Computed values

Crystal & Space group & Method & DOS at EF with SOC [per eV per atom] \\
\hline
LiMgAuSn & F-43m & r²SCAN & 0.13 \\